Calculated properties

According to r2SCAN+rVV10, Ir 3-atom cluster on dimerized Si(100)-(2×1) carrying a single H on every dimer atom (lowest energy found, reactions with the surface allowed) (remark: may include a change of the surface itself; an atom lies within the surface; it reacts with the surface, and a lower structure may well be missing) has a shortest distance to a surface Si atom of 2.27 Å and a Hirshfeld net spin population N↑ − N↓ of the cluster of 0.4 μ_B.